When the recoil ejection of HfCl from the surface of reconstruction of clean monoclinic HfO<sub>2</sub>(001) in which 2 Cl were then put in place of O at 2.8 per nm² (kick along the outward normal to the group HfCl as a whole with ligands that it shared with its neighbours, which has 4 Hf-O, 1 Hf-Cl and 1 Cl-Hf bonds to the surface and whose Hf lies 3.39 Å below the highest atom, 1.06 nm² cell at 0 K, one trajectory after a recoil of 17.78 eV, the departing fragment being the kicked atoms with any ligands that hung on them, less any that have broken away) is calculated with r2SCAN molecular dynamics (remark: may be off, as the trajectory didn't conserve energy well), the magnetization inside the outgoing fragment's atomic spheres at 141.91 fs is 0.00 Bohr magnetons, the magnetization inside the outgoing fragment's atomic spheres at 174.72 fs is 0.00 Bohr magnetons, the magnetization inside the outgoing fragment's atomic spheres at 204.72 fs is 0.00 Bohr magnetons, the magnetization inside the outgoing fragment's atomic spheres at 237.72 fs is 0.00 Bohr magnetons, the magnetization inside the outgoing fragment's atomic spheres at 267.72 fs is 0.00 Bohr magnetons and the magnetization inside the outgoing fragment's atomic spheres at 305.36 fs is 0.00 Bohr magnetons.